First-principles data

Crystal	Symmetry	Theory	Volume [Å³/atom]
CGa2Sc6	Fm-3m, cubic	r²SCAN	19.4
Y3Ni4	Immm	r²SCAN	18.8
MnFe2Pt	I4/mmm	r²SCAN	13.3
Ca5Pd2Sb	I4/mcm, tetragonal	r²SCAN	27.9